Computed values

HSE06 hybrid DFT predicts that a thin film exposing the (100) face of indium(III) phosphide (~14 Å thick, outermost P replaced by N) has an electron affinity (EA) of 4.43 eV.
DFT-LDA predicts that a neutral Ba interstitial in BaIrRhB2 in I-4m2 (25-atom cell) has an electronic DOS in a window of about ±0.4 eV centered on the Fermi energy of 0.373 states/eV per atom.
r2SCAN meta-GGA predicts that the (110) surface of α-ZrSi in Pnma (9.9 Å film) has a work function of 3.96 eV.
DFT (PBEsol) predicts that the (10-10) surface of Cd2ZnS3 in P63mc (3.5 Å film) has a γ_surf of 0.32 J/m2.